DFT results

[r2SCAN+rVV10] adsorbate-free Ta(110), In atom (in CH3In; bonded to C, and to 3 Ta of the surface) of reacted InMe3 (split into CH3In (on Ta) and 2 × CH3 (on Ta)), coverage 0.81 × 10¹⁴ cm⁻² (remark: other products may be lower): bond length In-C = 2.15 Å, shortest bond length In-Ta (to the surface) = 2.94 Å, longest bond length In-Ta (to the surface) = 2.97 Å, height above the adsorbate-free surface's top heavy atom = 2.4 Å
[LC-ωPBE-D3(BJ)/SMD//B3LYP-D4] HF-mediated Sc–O bond scission in the Sc2O3 model cluster ScCl2(H2O)-OSc(OH)2(H2O) in water, 3 additional explicit waters, etchant concentration 1 mol/L, via initial coordination of the entering group to the metal (remark: this method missed its lab check; the metal has fewer neighbors than in many solids, so may react far more easily than its film; the metal may hold too few waters; ωB97M-V's barriers on metals are below measured ones; forms with a further bridge, which can be much lower, were left out): Gibbs energy barrier at 25 °C (largest rise from the reactants or any minimum reached first) = 55.3 kJ/mol, log10 of the Eyring rate per bond in s⁻¹ (25 °C, 1 mol/L of etchant) = 3.1
[PBEsol on HSE06 geometries] HfZrO4 [#7], W–La defect pair (WHf–LaZr), polar orthorhombic phase, Hf and Zr in alternate (001) planes, charge -3, spin 1, about C1 symmetry, nucleus: Zr with 7 O at 2.06 to 2.22 Å, 3.46 Å from the atom with the most spin: net spin on the atom (in its Voronoi cell) = 0.014 electrons
[DFT (r2SCAN)] amorphous ternary oxide containing gallium and zinc in a mole ratio of 1 to 1, O atom (of a hydroxyl; neighbours Ga at 1.91 Å (which has 4 O), Zn at 2.03 Å (4 O), Zn at 2.12 Å (4 O); H at 1.027 Å; 1.03 Å from the defect) at interstitial H (charge -1; as a hydroxyl; nearest metals Zn at 2.5 Å, Ga at 2.5 Å, Zn at 2.5 Å, Ga at 2.6 Å and Ga at 3.0 Å) (remark: not checked against measurements; a learned potential made the glass; metals trap two of the electrons; includes a lasting rearrangement of the glass; without the cell's charged background, about 0.2 eV higher per unit of positive charge; with the core hole its sign may differ): initial-state O 1s binding-energy shift (relative to its element's mean in the defect-free film) = 1.14 eV, initial-state O 1s binding-energy shift (relative to the same atom without the defect) = 1.69 eV
[r2SCAN-D4/SMD//B3LYP-D4] Si(NH2)(OH)2-NHSiH3 + NH4⁺/HF2⁻ reaction in water (Si–N cleavage, silicon nitride cluster model), associative reaction path, 1 M etchant as a preformed complex, 3 added explicit waters (remark: this method missed its lab check): Gibbs energy of the third intermediate relative to the separated reactants (adduct, 25 °C) = -10.4 kJ/mol, Gibbs energy of the fourth transition state relative to the separated reactants (Si-N breaks, 25 °C) = -5.5 kJ/mol, Gibbs energy of the product complex relative to the separated reactants (25 °C) = -66.3 kJ/mol
[hybrid DFT (HSE06)] diamond (C), H–Mg defect pair (H_i–Mg_C), charge 0, spin 1/2, about Cs symmetry, nucleus: C with 4 C at 1.52 to 1.55 Å, 2.27 Å from the atom with the most spin, mean of 4 alike: isotropic ¹³C hyperfine coupling a = 21.6 MHz, axial ¹³C hyperfine coupling b (A∥ = a + 2b) = 3.95 MHz, net spin on the atom (in its Voronoi cell) = 0.028 electrons, net s spin on the atom (in its PAW sphere) = 0.004 electrons, net p spin on the atom (in its PAW sphere) = 0.019 electrons
[hybrid DFT (HSE06)] α-quartz SiO2 [P3221], Al on Si's site next to interstitial K, charge +1, spin 1/2, about C1 symmetry, nucleus: O with 2 Si at 1.61 to 1.62 Å, 2.56 Å from the atom with the most spin (remark: HSE06, which gave the structure, may spread the hole too far): principal ¹⁷O hyperfine value (smallest in size) = -2.46 MHz, principal ¹⁷O hyperfine value (middle in size) = -2.50 MHz, principal ¹⁷O hyperfine value (largest in size) = -30.5 MHz, core-polarization part of the isotropic ¹⁷O hyperfine coupling = 7.52 MHz
[DFT (r2SCAN)] amorphous ternary oxide containing indium and zinc in a mole ratio of 2 to 1, In atom (bonded to 6 O; 2.80 Å from the defect) at interstitial H (charge +1; as a hydroxyl; nearest metals Zn at 2.4 Å, In at 2.6 Å, In at 2.8 Å, In at 2.8 Å and In at 3.4 Å) (remark: such values missed their lab check, which had only other elements; a learned potential made the glass; includes a lasting rearrangement of the glass): quadrupole coupling C_Q of ¹¹⁵In = -262 MHz, field-gradient asymmetry η = 0.76
[r2SCAN ΔSCF on r2SCAN+rVV10 geometries] bare Cu(100), surface Cu atom (bonded to 8 Cu, and to Hf of the adsorbate; 0.3 Å below the adsorbate-free surface's top heavy atom) beside intact adsorbed HfCl4, coverage 0.99 per nm² (remark: its lab check passed, but had no case like this): core-level Cu 2p3/2 binding energy (from the Fermi level, calibrated to one measured line) = 933.28 eV, core-level Cu 2p3/2 binding-energy shift (relative to the substrate's own line) = 0.48 eV, initial-state part of the Cu 2p3/2 shift (relative to the substrate's own line) = 0.71 eV, final-state (screening) part of the Cu 2p3/2 shift (relative to the substrate's own line) = -0.23 eV
[rev-vdW-DF2] bare Rh(111), band of the Ti-Cl stretch of Cl bonded to Ti (one mode per cell) at the reacting site before the step TiCl3* → TiCl2* + Cl* (earlier: TiCl4 dissociates at its bond to Cl), 1.0 nm² cell: mean length of the stretching bonds = 2.216 Å
[PBEsol on r2SCAN+rVV10 geometries] unsupported (001) nanosheet comprising 6 cationic layers of m-Hf0.5Zr0.5O2 (P21/c), Hf and Zr in alternate planes, 2×1 cell, bare, doped with 1 Ca for Hf and 1 O vacancy per 53 Å² cell, dopants in the second cation layer at the face with the lower vacuum level before doping (remark: not checked against measurements): solution energy (taking up rock-salt CaO and giving off monoclinic HfO2) = 0.473 eV per Ca, change on doping in the vacuum-level step (face with the higher vacuum level before doping minus face with the lower vacuum level before doping) = -0.49 eV
[DD-RSH-CAM] cubic Mg3CdTe4 [#215], Ag interstitial (Ag_i), atomically ordered alloy (remark: a lower state may be missing; the guest may have taken a host atom's site; this method missed its lab check): lowest stable charge = -1 e
[HSE06 on r2SCAN geometries] hexagonal SiC [#186], interstitial oxygen at the basal 30° Shockley partial with an carbon core, 4H polytype, Burgers vector 1/3⟨1-100⟩, line along ⟨11-20⟩, glide plane (0001), core structure: glide set, with its core atoms paired along the line, one defect per 12.3 Å of line (remark: the same calculation in r2SCAN missed its lab check in Si; the core shifts or is rebuilt, so it depends on the defects' spacing): binding energy to the dislocation (positive if they attract, charge 0) = 2.38 eV, binding energy to the dislocation (positive if they attract, charge -2) = 3.56 eV
[DFT (r2SCAN)] a Si vacancy with added H near the interface of SiO2 on 4H-SiC(11-20), 2.3 Å into the 4H-SiC from interface 1 (remark: one site in one model; shallow levels aren't counted; the passivant doesn't stay bonded at the defect; the defect moves or rebonds away from this site; its rebonding leaves an atom further out short of a bond; its depth differs with its charge): stable charge with the Fermi level at the VBM of 4H-SiC = 2 e, stable charge with the Fermi level at the CBM of 4H-SiC = -2 e
[harmonic transition-state theory on r2SCAN+rVV10//rev-vdW-DF2] I loss from SiH2I2* to give SiH2I* and I* on the Si-terminated (110) facet of Mo3Si already carrying 8.9 Cl adatoms per nm², surface cell area 1.35 nm² (remark: the same calculation in rev-vdW-DF2 missed its lab check on clean surfaces' barriers; the layer rearranges into a higher form than its reference, and a lower one may exist): log10 of the backward rate constant in s⁻¹ (300 °C, per site at unit coverages) = -1.7, log10 of the reaction probability per collision from the gas (300 °C, if the layer doesn't block it) = -29.5
[LAK on r2SCAN geometries] amorphous ternary oxide containing indium and gallium in a mole ratio of 1 to 2, O atom (bonded to 2 In and 2 Ga; 3.21 Å from the defect) at an O vacancy holding one H (charge +1; as H on metal; the missing O was bonded to 3 Ga; nearest metals Ga at 1.7 Å, Ga at 1.9 Å, Ga at 2.2 Å, In at 3.2 Å and Ga at 3.7 Å) (remark: such values missed their lab check; a learned potential made the glass; includes a lasting rearrangement of the glass): quadrupole coupling C_Q of ¹⁷O = -2.87 MHz